With PBEsol+DMFT, we obtain for Cs2LiVI6 (space group P-3m1) (+3% uniaxial deformation along [0001], cell otherwise fixed) a calculated bandgap of 0.44 eV.
With DSH, we obtain for ordered CdAlSi0.5Ge0.5O4F (space group C2) (uniaxial [010] strain of -1.6%) a calculated bandgap of 6.30 eV.
With PBEsol, we obtain for Pd2Al (space group C2/m) a calculated bandgap of 0.00 eV.
With r²SCAN, we obtain for Lu2RuIr (space group Fm-3m) a calculated bandgap of 0.00 eV.
Calculations on C28H12F4N4O2S2 (space group P-1) (pressure: 1 GPa) with HSEsol yield a calculated bandgap of 0.74 eV.
Calculations on H4MnO2Cl2 (space group C2/m) (uniaxial [001] strain of +3%) with HSE06 (remark: not the ground state) yield a calculated bandgap of 5.06 eV.
With PBEsol, we obtain for BaNiCl6 (space group R-3m) (pressure: 4 GPa) a calculated bandgap of 0.00 eV.
Calculations on ordered Hf0.5Zr0.5O2 (space group P-4m2) (biaxially strained by +2.4% in the (001) plane) with GW (G0W0@PBE) yield a calculated bandgap of 5.33 eV.
Calculations on La2LuAlO6 (space group I4/m) with B3LYP yield a calculated bandgap of 5.18 eV.
With HSE06, we obtain for CdPb4S4Se (space group R3m) (uniaxial [11-20] strain of +2.25%) a calculated bandgap of 1.02 eV.
Calculations on Ba4PBiS (space group I4mm) (pressure: 1 GPa) with HSE06 yield a calculated bandgap of 1.09 eV.
Calculations on Pb3Mg2Se5 (space group R-3m) (+2% biaxial (11-20) strain at constant perpendicular cell length) with mBEEF yield a calculated bandgap of 0.75 eV.